| formula | case | theory | remark | result |
|---|---|---|---|---|
| polar o-phase (Pca21) Hf$_{0.5}$Zr$_{0.5}$O$_2$ (001) film with 8 layers of metal ions and vacuum on both sides | polar axis: c, cation order: alternating Hf/Zr planes, substitution: 2 F for one O, substitutions per face: 2 per 26 Å² cell, face labels: by as-cut polarization | one-shot HSE06 on r2SCAN+rVV10 orbitals and geometries | not checked against measurements; the film left that phase as it relaxed, and what it became depends on the search | surface excess energy per unit area, averaged over the top and bottom surfaces and referenced to the crystal and free HF and H$_2$O at 0 K -1.576 J/m2; relative energy (references: monoclinic P21/c bulk, free HF and free H$_2$O, 0 K) -258.5 meV per cation |
| polar o-phase (Pca21) HfO$_2$ (111) film with 3 layers of metal ions and vacuum on both sides | polar axis along c, 4 H$_2$O adsorbed on each surface per 45 Å² cell | r2SCAN on r2SCAN+rVV10 geometries | not checked against measurements; includes the effect of the field from its faces' net charge | surface excess energy per unit area relative to the parent crystal and gaseous H$_2$O at 0 K, averaged over both sides -0.268 J/m2; energy with respect to the bulk monoclinic (P21/c) phase and isolated H$_2$O at 0 K -63.6 meV per cation |
| a free-standing (001) film of 6 cation layers cut from polar orthorhombic (Pca21) ZrO2 | polar axis c, bare, faces named by its polarization as cut | LDA on r2SCAN+rVV10 geometries | not checked against measurements; the film left that phase as it relaxed, and what it became depends on the search | slab energy in excess of the bulk crystal divided by the total area of both surfaces 1.928 J/m2; energy above the bulk monoclinic (P21/c) polymorph 575.4 meV per cation; vacuum level (VL) offset of the +P face with respect to the −P face 0.00 eV |
| free-standing wurtzite (P6_3mc) AlN(0001) slab with 5 cation layers | bare, faces named by its polarization as cut | LDA on r2SCAN+rVV10 geometries | not checked against measurements; the film left that phase as it relaxed, and what it became depends on the search | slab energy in excess of the bulk crystal divided by the total area of both surfaces 2.598 J/m2; E − E$_{bulk}$(wurtzite, P63mc) 540.4 meV per cation; vacuum level (VL) offset of the +P face with respect to the −P face -0.04 eV |